First-principles data

Crystal & Space group & System & Method & Remark & Result & experimental value \\
\hline
Pd$_{8}$B & Fm$\bar{3}$m & - & r²SCAN & - & energy of formation -0.1 eV/atom & - \\
Nb4CoSi & P4/mcc & (210) surface, no spin & GGA-PBEsol & - & surface energy 2.9 J/m2 & - \\
TiNb4Mo3 & R-3m & - & r²SCAN & - & shear modulus 68 GPa; Young's modulus 183 GPa & - \\
Y$_{8}$Sc$_{23}$RuO$_{48}$ & P2 & - & r²SCAN & - & density 4.31 g/cm³; energy above competing phases 51 meV/atom; cohesive energy 7.08 eV/atom & - \\
Zn$_{2}$Sn$_{2}$BiP$_{3}$ & C2 & - & r²SCAN+rVV10 & - & energy of formation -0.1 eV/atom & - \\
Ca$_{3}$EuO$_{4}$ & P4/mmm & - & r²SCAN+rVV10 & the magnetic order is undecided & net moment 0.9 μB/atom & - \\
Y$_{2}$FeGe$_{4}$ & Amm2 & - & r²SCAN & - & volume 20 Å³/atom & - \\
Nb$_{3}$Be$_{3}$Ga$_{2}$ & Cmcm & (001) surface & r²SCAN & - & surface energy 2.3 J/m2 & - \\
VBe$_{16}$Sn$_{7}$Ge$_{8}$As$_{32}$ & P$\bar{4}$ & - & r²SCAN & - & calculated band gap 0.2 eV & - \\
theta-Ni2Si & P63/mmc & - & r²SCAN & - & calculated band gap 0.0 eV & Ni2Si (Pnma): band gap 0 eV (metallic, no gap) \\
W$_{18}$Se$_{35}$S & P3m1 & - & r²SCAN+rVV10 & - & bulk modulus 52 GPa & - \\
Sc$_{2}$Ti$_{2}$O$_{7}$ & C2/m & (021) surface & r²SCAN & - & surface energy 1.1 J/m2 & - \\
Sr$_{4}$LaSe$_{5}$ & I4/mmm & - & r²SCAN & - & density 4.86 g/cm³; energy above competing phases 22 meV/atom; cohesive energy 4.70 eV/atom; states at Fermi level 0.19 per eV per atom & - \\
InTaSe2 & P-6m2 & wavelength: 633, thickness: 10 & r²SCAN+rVV10, from the optical spectrum & - & plasma energy of the free electrons 3.55 eV & - \\
Sc2TiO5 & Cmc21 & - & derived from HSE06, and from the study of self-trapping (r²SCAN, with the carrier's self-interaction removed), with any spin-orbit correction & - & calculated band gap, with any spin-orbit shift, less the depth of the self-trapped hole's level 2.99 eV & - \\
Ti$_{2}$Rh$_{5}$Al & Pbam & - & r²SCAN & - & density 9.49 g/cm³; energy above competing phases -29 meV/atom; cohesive energy 5.93 eV/atom; states at Fermi level 0.54 per eV per atom & - \\
Sr$_{4}$Al$_{6}$O$_{12}$S & I$\bar{4}$3m & - & r²SCAN & - & energy of formation -3.3 eV/atom & - \\
Pb$_{5}$Bi$_{2}$Te$_{8}$ & P$\bar{3}$m1 & - & DD-RSH-CAM & - & calculated band gap by DD-RSH-CAM 0.85 eV & - \\
PdCdSb & F$\bar{4}$3m & - & r²SCAN & - & density 8.61 g/cm³; energy above competing phases -31 meV/atom; cohesive energy 2.95 eV/atom; states at Fermi level 0.34 per eV per atom & - \\
B20 RuSi & - & temperature: 300, doping: 20 & r²SCAN & - & complexity factor with 10²⁰ electrons per cm³ at 300 K 14.1; ratio of the best axis's peak power factor with electrons at 300 K to the worst axis's at that doping 1.0; complexity factor with 10²⁰ holes per cm³ at 300 K 2.9; ratio of the best axis's peak power factor with holes at 300 K to the worst axis's at that doping 1.0 & - \\
defect chalcopyrite CoGa$_{2}$S$_{4}$ & - & - & r²SCAN+rVV10 & - & largest atomic moment 2.33 μB; magnetisation 0.00 T; lead of parallel spins over the best other order -10 meV per magnetic atom & - \\
InAsTe3 & P21/m & - & optB86b-vdW & - & density 6.37 g/cm³; energy above competing phases 12 meV/atom; states at Fermi level 0.11 per eV per atom & - \\
Ba$_{7}$CaW$_{16}$O$_{48}$ & C2/m & - & r²SCAN+U & the magnetic order is undecided & net moment 0.2 μB/atom & - \\
TaPd15Se32 & P1 & - & r²SCAN & - & bulk modulus 39 GPa & - \\
SrCaP$_{2}$ & P$\bar{6}$2m & (11$\bar{2}$0) surface & r²SCAN & - & surface energy 0.8 J/m2 & - \\
Ba$_{2}$Pd$_{9}$Sb$_{3}$ & C2/c & $\mathrm{Co_{i}}$ defect & r²SCAN & - & volume that one added Co atom takes up 17.3 Å³; change of the cell's net moment with one Co atom added 2.15 μB & - \\
NiTeO$_{3}$ & Pnma & (001) surface & r²SCAN & - & surface energy 0.4 J/m2 & - \\
Mn$_{3}$FeSi$_{4}$ & R3 & (10$\bar{1}$1) surface & r²SCAN & - & surface energy 1.8 J/m2 & - \\
spinel MnCr$_{2}$O$_{4}$ & - & - & r²SCAN+rVV10 & - & density 5.02 g/cm³; energy above competing phases -35 meV/atom; cohesive energy 5.59 eV/atom & density 4870 kg/m³ \\
ThNi$_{2}$In & Pmma & - & r²SCAN & - & surface energy of the lowest termination of the easiest face 0.86 J/m²; work function of the lowest termination of the easiest face 3.97 eV & - \\
Zr$_{6}$C$_{5}$H & C2/m & spin-unpolarized & r²SCAN & - & volume 13 Å³/atom & - \\
La$_{24}$In$_{7}$BO$_{48}$ & Cm & (010) surface & r²SCAN & - & surface energy 1.4 J/m2 & - \\